compound & space group & system & functional & remark & result \\
\hline
cubic ordered Ga₀.₂₅Al₀.₇₅P & P-43m & - & r2SCAN & - & Fröhlich-model mass m* of valence-band holes 0.68 m_0; Fröhlich effective mass for electrons 0.64 m_0 \\
monoclinic Sr₃TeO₆ & P2₁/c & 300 K & r2SCAN & - & phonon frequency below which 50% of the heat is carried for a grain size of 100 nm 62 cm-1; phonon frequency below which 90% of the heat is carried for a grain size of 100 nm 176 cm-1 \\
monoclinic Be₂Ge₂AsP₃ & C2 & - & r2SCAN & - & electronic contribution to the dielectric constant 9.96; ε_ion 1.14; refractive index n 3.16; Δn 0.047; electronic zero-frequency reflectivity R(0) 0.269; electronic polarizability 25.8 Å³ per formula unit \\
monoclinic Sc₃Se₂S₂ & C2/m & - & r2SCAN & - & temperature coefficient of resistance (TCR) at 300 K 0.38 % per K; electrical resistivity at 77 K 3.8 micro-ohm cm; 300 K resistivity of a 8 nm line along the most conductive of the three axes 45 micro-ohm cm; current-weighted average electron MFP ⟨ℓ⟩ at 300 K 8.8 nm; Drude lifetime τD at T = 300 K 15 fs; electron thermal conductivity ke at 300 K (WF law) 22 W/m·K \\
orthorhombic SnO & Pmn2₁ & - & r²SCAN+rVV10 & - & Sn-projected mean phonon frequency 133 cm-1; O-projected mean phonon frequency 383 cm-1 \\
CuPt-ordered InAs₀.₅P₀.₅ & R3m & conduction electrons & r²SCAN with spin–orbit coupling & The undoped crystal's own electrons and holes change the coefficient by 10 μV/K or more up to 10¹⁸ per cm³ at 900 K, and the second set's often at heavier doping and lower temperature too. Those values hang on the gap, and on giving electrons and holes the same relaxation time. r2SCAN usually makes a gap too narrow. HSE06 gives these bands a gap of 0.74 eV & 600 K Seebeck coefficient when doped to 1e+18 carriers per cubic centimeter -209 uV/K; 600 K Seebeck coefficient when doped to 1e+19 carriers per cubic centimeter -81 uV/K \\
CaInNbO5 & C2/c & holes & r²SCAN with spin–orbit coupling & - & 300 K Seebeck coefficient when doped to 1e+18 carriers per cubic centimeter 734 uV/K; 300 K Seebeck coefficient when doped to 1e+19 carriers per cubic centimeter 536 uV/K; 300 K Seebeck coefficient when doped to 1e+20 carriers per cubic centimeter 337 uV/K; 300 K Seebeck coefficient when doped to 1e+21 carriers per cubic centimeter 140 uV/K \\
monoclinic P₂Te₂O₉ & Cc & - & r2SCAN & - & powder d_eff 1.44 pm/V; d_max for E(2ω) ∥ E(ω) 2.34 pm/V; nonlinear optical Miller delta δM 0.077 pm/V \\